When a vacancy in lonsdaleite Ge (at the allowed chemical potentials that minimize its formation energy) is calculated with r2SCAN with HSE06 band edges (remark: In silicon so small a cell misses the pairing of the vacancy's bonds, so +1 comes out stable, which it isn't, and in r2SCAN the levels were 0.4 eV off), the formation energy with Fermi level in mid gap is 2.52 eV.
We ran HSE06 hybrid DFT on migration of the C$_\text{Si}$–V$_\text{Si}$ pair in diamond-cubic Si (neutral charge state, unpaired electrons: 2) (remark: If the spin changes on the way, to 0 unpaired electrons, the barrier in r2SCAN could be as low as 2.46 eV; If the spin changes on the way, to 0 unpaired electrons, the barrier in HSE06 could be as low as 2.37 eV) and found that its migration barrier (in all three dimensions) is 2.51 eV.
When P vacancy in Mg2Si2AsP3 (space group C2) (site 4c at 0.25 0.26 0.71, in the growth that favours it most) is calculated with r2SCAN with HSE06 band edges (remark: further charges may be stable), the formation energy with Fermi level at valence band top (charge +3) is 1.26 eV, the formation energy with Fermi level at valence band top (charge +2) is 1.49 eV, the formation energy with Fermi level at valence band top (charge +1) is 1.73 eV, the formation energy with Fermi level at valence band top (charge 0) is 2.76 eV and the formation energy with Fermi level at valence band top (charge -1) is 4.15 eV.
We ran r2SCAN meta-GGA on the (110) cubic Laves phase Pt$_{2}$Eu surface (half a plane of Pt termination above EuPt) and found that its work function is 3.9 eV.
When the (10-2) surface of Sc2Te3 (space group P21/m) (ending in Te over ScTe) is calculated with r2SCAN+rVV10, the outer atoms move out from slab middle (Te) is 0.02 Å.
When B on N's site in w-BN (space group P63mc) (in the growth that favours it most) is calculated with r2SCAN with HSE06 band edges, the formation energy with Fermi level at valence band top (charge +2) is 3.73 eV, the formation energy with Fermi level at valence band top (charge +1) is 4.10 eV, the formation energy with Fermi level at valence band top (charge 0) is 5.55 eV, the formation energy with Fermi level at valence band top (charge -1) is 7.89 eV and the formation energy with Fermi level at valence band top (charge -2) is 11.82 eV.
When a Li interstitial defect in cubic PdRb$_{2}$F$_{6}$ (space group Fm$\bar{3}$m) is calculated with r2SCAN with HSE06 band edges (remark: further charges may be stable; Its formation energy is below zero at every Fermi level, so either the crystal takes up this defect in bulk, or a competing phase that would limit it isn't listed), the transition level above valence band (+1/0) is 2.38 eV and the transition level below conduction band (+1/0) is 2.23 eV.
We ran HSE06 hybrid DFT on a statistically disordered mixed crystal of Zn$_{0.9}$Mg$_{0.1}$SiAs$_{2}$ (space group I$\bar{4}$2d) and found that its computed band gap is 1.8 eV.
When orthorhombic GePSe (space group Pnna) is calculated with r2SCAN+rVV10, the exfoliation energy is 17.0 meV/Å², the exfoliation energy is 70 meV/atom, the layer ionisation energy is 5.96 eV and the layer electron affinity is 3.89 eV.
We ran r2SCAN with HSE06 band edges on F on O's site in NaBS2O8 (space group P2/c) (site 4g at 0.16 0.15 0.99, in the growth that favours it most) and found that its formation energy with Fermi level in mid gap is 1.55 eV.
When the S self-interstitial in orthorhombic ZrCuNaS$_{3}$ (space group Cmcm) (at the allowed chemical potentials that minimize its formation energy) is calculated with r2SCAN with HSE06 band edges (remark: further charges may be stable), the formation energy with Fermi level at valence band top (charge 0) is 1.60 eV, the formation energy with Fermi level at valence band top (charge -1) is 3.16 eV and the formation energy with Fermi level at valence band top (charge -2) is 4.83 eV.
When the (0001) surface of Pt2Te3 (space group R-3m) (ending in Te over Pt, Te and Te) is calculated with r2SCAN+rVV10, the work function is 4.7 eV.
We ran r2SCAN+rVV10 with HSE06 band edges on a Se monovacancy in orthorhombic Cd$_{2}$HgTe$_{2}$Se (space group Cmc2$_{1}$) (at the allowed chemical potentials that minimize its formation energy) and found that its formation energy with Fermi level at valence band top (charge +2) is 0.60 eV, its formation energy with Fermi level at valence band top (charge 0) is 1.25 eV, its formation energy with Fermi level at valence band top (charge -1) is 2.43 eV and its formation energy with Fermi level at valence band top (charge -2) is 3.38 eV.
We ran HSE06 hybrid DFT on a H interstitial defect in orthorhombic ZnSr$_{2}$P$_{2}$ (space group Ibam) and found that its transition level above valence band (+1/-1) is 0.92 eV and its transition level below conduction band (+1/-1) is 0.48 eV.
When an O dopant on a P site in chalcopyrite SnBeP$_{2}$ (at the allowed chemical potentials that minimize its formation energy) is calculated with r2SCAN with HSE06 band edges (remark: further charges may be stable), the formation energy with Fermi level in mid gap is 3.31 eV.
When the (103) tetragonal Al$_{4}$GaCuSe$_{8}$ surface (space group P$\bar{4}$2m) (half a plane of CuGa termination above 2 Se) is calculated with r2SCAN meta-GGA, the work function is 5.2 eV.
When the (110) cubic TaInF$_{6}$ surface (space group Fm$\bar{3}$m) (2 F termination above InTaF$_{2}$) is calculated with r2SCAN meta-GGA, the filled surface states above valence top is 0.50 eV and the tensile surface stress averaged over directions is 0.3 N/m.
We ran r2SCAN meta-GGA on a statistically disordered mixed crystal of Bi$_{0.625}$Sc$_{0.375}$VO$_{4}$ (space group I4$_{1}$/amd) and found that its energy of formation is -2.5 eV per atom.
We ran r2SCAN with HSE06 band edges on the C self-interstitial in T2-Al$_{2}$MgC$_{2}$ (space group P$\bar{3}$m1) and found that its zero phonon line (electron capture at charge +1) is 1.44 eV, its relaxation energy (electron capture at charge +1) is 0.48 eV, its emission peak if radiative (electron capture at charge +1) is 0.96 eV and its emission width at 300 K (electron capture at charge +1) is 0.49 eV.
When a dilute O dopant on a C site in perovskite AlTi$_{3}$C is calculated with r2SCAN meta-GGA (remark: with a chemical potential of -2.14 eV for the replaced atom), the heat of solution from its element is -5.28 eV.
We ran r2SCAN meta-GGA on the (100) orthorhombic Co$_{2}$B surface (space group Pnma) (half a plane of Co termination above Co and 2 B) and found that its work function is 4.3 eV.
We ran r2SCAN with HSE06 band edges on Pb vacancy in AgPbAsS3 (space group P21/c) (in the growth that favours it most) (remark: further charges may be stable) and found that its formation energy with Fermi level in mid gap is 0.09 eV.
We ran r2SCAN meta-GGA on the (110) surface of BaPt(PO4)2 (space group C2/m) (ending in O over P, O and 2 O) and found that its filled surface states above valence top is 0.22 eV, its empty surface states below conduction bottom is 1.30 eV and its tensile surface stress averaged over directions is 0.1 N/m.
When a H interstitial defect in gamma-Mg$_{2}$GeO$_{4}$ (at the allowed chemical potentials that minimize its formation energy) is calculated with r2SCAN with HSE06 band edges, the formation energy with Fermi level in mid gap is 1.09 eV.
We ran r2SCAN+rVV10 on the (011) orthorhombic BiPS$_{4}$ surface (space group Ibca) (2 S termination above BiS$_{3}$, from the bulk band edges) and found that its electron affinity is 4.5 eV.
When the (010) monoclinic CaTe$_{2}$O$_{5}$ surface (space group P2$_{1}$/c) (O (out of TeO) termination above Ca, Te, Te (out of TeO) and O) is calculated with r2SCAN meta-GGA, the surface energy is 0.5 J/m².
When the (10$\bar{1}$0) hexagonal GaMnSm$_{3}$S$_{7}$ surface (space group P6$_{3}$) (half a plane of Mn termination above 2 S, from the bulk band edges) is calculated with r2SCAN meta-GGA (remark: 4f levels left out), the ionization potential is 5.0 eV.
We ran r2SCAN+U on the (01-12) surface of Ba6Ni5O15 (space group R32) (ending in O (out of BaO) over O, Ni, O, 2 Ba (out of Ba2O) and 2 O) and found that its filled surface states above valence top is 0.24 eV, its empty surface states below conduction bottom is 0.60 eV and its tensile surface stress averaged over directions is 0.8 N/m.
We ran r2SCAN+rVV10 on monoclinic NpBr$_{4}$ (space group C2/m) and found that its exfoliation energy is 10.6 meV/Å², its exfoliation energy is 52 meV/atom, its layer ionisation energy is 7.13 eV and its layer electron affinity is 6.06 eV.
We ran r2SCAN+rVV10 on the (100) orthorhombic MgBa$_{2}$As$_{2}$ surface (space group Cmc2$_{1}$) (MgBa2As2 termination above MgBa2As2) and found that its surface energy is 0.9 J/m².
We ran r2SCAN meta-GGA on the (010) surface of ErCd3 (space group Cmcm) (ending in 2 Cd over Er) and found that its work function is 4.0 eV.
When the (001) orthorhombic YbLaSe$_{3}$ surface (space group Cmcm) (LaSe termination above Se) is calculated with r2SCAN+rVV10, the work function is 4.5 eV.